Q: What does transition-state theory on optB88-vdW//r2SCAN+rVV10 (no better than guessing on published processes) give for the initial uptake of bis(ethylcyclopentadienyl)ruthenium after the inhibitor trimethoxy(propyl)silane (100 Pa; a full layer wherever it stays) on adsorbate-free Ru(0001) against non-crystalline Si3N4 with 4.3 NH2 and 4.3 NH per square nanometre (10 Pa precursor partial pressure) (remark: r2SCAN+rVV10 missed its lab check on sticking probabilities; first steps on ideal surfaces, not a film's selectivity; one patch of a glass that a learned potential made; the slab has a lower form; this approach missed its lab check on selectivity; uptake on Ru(0001) is rough; uptake on Si3N4 is rough)?
A: The log10 of the uptake rate on Ru(0001) over that on Si3N4 (150 °C) is 3.1, the log10 of the uptake rate on Ru(0001) over that on Si3N4 (250 °C) is 2.4 and the log10 of the uptake rate on Ru(0001) over that on Si3N4 (350 °C) is 2.0.